{"compound": "MgSnO3 (magnesium metastannate)", "space_group": "Amm2", "method": "rigid-ion Morse (force field)", "remark": "doubtful: it relaxed to a cell whose proportions differ from the given one's by over 8%", "highest zone-center phonon frequency of the computed cell [cm^-1]": 866.1}
{"compound": "CuNi3", "space_group": "Fmmm", "method": "HSE06", "remark": "doubtful", "highest zone-center phonon frequency of the computed cell [cm^-1]": 284.6}
{"compound": "CsAuBr2", "space_group": "C2/m", "method": "PBEsol", "highest zone-center phonon frequency of the computed cell [cm^-1]": 254.2}
{"compound": "CrRh4CuGa2", "space_group": "P4/mmm", "system": "under 2.5 GPa pressure", "method": "PET-OMat-S (machine-learned potential)", "highest zone-center phonon frequency of the computed cell [cm^-1]": 255.2}